Computed values

## GaF3(01-12) surface at a six-coordinate site, ligand transfer F* + AlCl(CH3)2 → Cl* + AlF(CH3)2, which hands Cl to a top Ga atom (originally bonded to 6 F), 2.01 nm² cell
rev-vdW-DF2//r2SCAN+rVV10 results
remark: r2SCAN+rVV10 missed its lab check on barriers; a higher saddle may lie on the way; a lower path may exist
Ea from the initial state of the path: 0.88 eV
transition-state energy vs. reactants at infinite separation: -1.11 eV
reverse barrier height referenced to the adsorbed products: 1.58 eV
maximum energy climb along the path through desorption, from any state to a later one: 2.22 eV